| crystal | symmetry | case | method | remark | result |
|---|---|---|---|---|---|
| RbHgF2Br | P2_1/m, monoclinic | (110) slab, 15.6 Å thick layer | r²SCAN | - | average nearest-neighbour interatomic distance 2.342 Å; z_max − z_min of the slab's atomic positions 13.55 Å; separation of the closest pair of atoms 2.099 Å |
| CdSb2 | P-3m1, trigonal | - | sX-LDA | - | calculated band-gap energy 0.00 eV |
| Y2In2SeS5 | Cm, monoclinic | - | AK13 | - | m_e* 0.38 m_e |
| AgHg2InTe4 | I-42m | Al substituting for Hg, 1 in 8 | mBEEF | doubtful: it includes the strain energy of another functional's geometry | substitution energy -0.25 eV |